{"compound": "NbWMoS6", "space_group": "P3m1", "system": "+3% uniaxial strain along [11-20], other dimensions held", "method": "HSE06+D3(BJ)", "calculated band gap [eV]": 0.00}
{"compound": "Ni7SiAs2", "space_group": "I4/mmm, No. 139", "method": "DFT (r2SCAN)", "reflectance at 589 nm [%]": 63.47, "refractive index at 589 nm": 2.275, "extinction coefficient at 589 nm": 3.767, "refractive index at 193 nm": 1.661, "extinction coefficient at 193 nm": 1.821}
{"compound": "CoAg4Cu5", "space_group": "P3m1, No. 156", "method": "PET-OMat-S (machine-learned potential)", "formation energy [eV/atom]": 0.16}
{"compound": "CdHgS2", "space_group": "R3m, No. 160", "system": "+0.75% biaxial strain in the (10-10) plane", "method": "ωB97X", "calculated band gap [eV]": 5.42}
{"compound": "RuBi2O6", "space_group": "C2/m, No. 12", "method": "SevenNet-0 (machine-learned potential)", "lowest optical phonon at the zone centre (negative if imaginary) [cm⁻¹]": 35.49}
{"compound": "Ti3V2N4", "space_group": "C2/m, No. 12", "system": "at 12 GPa", "method": "DFT-PBEsol", "volume [Å³/atom]": 9.4}
{"compound": "TaNbW6", "space_group": "Cmmm, No. 65", "method": "DFT-PBEsol", "remark": "without LO-TO splitting", "highest zone-center phonon frequency [cm-1]": 258}
{"compound": "Y5ScGa2O2", "space_group": "Amm2, No. 38", "system": "+1.5% shear strain between [010] and [100]", "method": "PET-OMAD-S (machine-learned potential)", "energy relative to the unstrained cell [meV/atom]": 0.711, "shear stress [GPa]": 0.767}
{"compound": "MgCdSe2", "space_group": "Amm2, No. 38", "method": "DSH", "calculated band gap [eV]": 2.93}
{"compound": "Hf3WCo2Ge3", "space_group": "Amm2, No. 38", "method": "HSE12s+SOC", "density of states within about 0.2 eV of the Fermi level [states/eV per atom]": 0.255}
{"compound": "Ta3MoW2C3", "space_group": "P3m1, No. 156", "method": "RPA@r2SCAN", "formation energy [eV/atom]": -0.40}
{"compound": "VMoS2Se2", "space_group": "R3m, No. 160", "system": "-2.4% biaxial strain in the (0001) plane", "method": "r2SCAN+D3(BJ)", "strain normal to the (0001) plane [%]": 1.246}